Computed values

We ran DFT-r2SCAN on L21 HoAu2In and found that its resistivity rise at 300 K is 0.34 % per K, its resistivity at 77 K is 4.4 μΩ cm, its resistivity of 8nm wire along best of three axes at 300 K is 31 μΩ cm, its current weighted mean free path at 300 K is 6.3 nm, its Drude lifetime at 300 K is 6.0 fs and its electronic thermal conductivity by Wiedemann Franz at 300 K is 38 W/(m K).